Computed values

Formula; Case; Functional; Remark; Enthalpy relative to the separated reactants at 298 K [kJ mol⁻¹]
initial complex formed between MoO₂Br₂ and N₂H₄ in the gas phase before protolytic cleavage to MoO₂(NH₂NH)Br and HBr; total electron spin 0; PW6B95-D3(BJ)//ωB97X-D3(BJ); not checked against measurements; -76.5
the product complex of the gas-phase protolysis Mo(CH2CHCH2)Cp(CO)2 + N2H4 → Mo(CH2CHCH2)(NH2NH)(CO)2 + CpH; singlet; PBE0-D3(BJ)//ωB97X-D3(BJ); not checked against measurements; 97.1
product complex of the gas-phase protolysis Rh(EtCp)(CO)2 + HI → RhI(CO)2 + EtCpH; "singlet; EtCpH: 1-ethylcyclopentadiene"; ωB97M-V//ωB97X-D3(BJ); not checked against measurements; -53.5
pre-reaction complex of the gas-phase silylation Ta(CH₃)₃Cl₂ + Si₂H₆ → Ta(SiH₃)(CH₃)₃Cl + SiH₃Cl; total electron spin 0; ωB97M-V//ωB97X-D3(BJ); not checked against measurements; -9.3
pre-reaction complex for the gas-phase abstraction reaction RuOF₄ + SiCl₃ → RuOF₃ + SiCl₃F; multiplicity: doublet; PBE0-D3(BJ)//ωB97X-D3(BJ); not checked against measurements; -13.0
intermediate in the gas-phase exchange of ligands between Ta(CH₃)₃Cl₂ and AlH₃ to give TaH(CH₃)₃Cl and AlH₂Cl; on the singlet surface, new bonds made with the old ones still present; PW6B95-D3(BJ)//ωB97X-D3(BJ); not checked against measurements; -93.2
an intermediate of the gas-phase ligand exchange Ga(C2H5)3 + AlCl3 → Ga(C2H5)2Cl + Al(C2H5)Cl2; singlet, with both the old and the new bonds; r2SCAN-D4//ωB97X-D3(BJ); not checked against measurements; -99.6
reactant complex of the gas-phase reaction Hf(N(CH3)2)3Cp + Si(NH2)4 → Hf(NHSi(NH2)3)(N(CH3)2)2Cp + HN(CH3)2; "singlet; second reactant: a molecular model of an amino group; surface modeled: silicon nitride"; ωB97M-V//ωB97X-D3(BJ); not checked against measurements; -45.6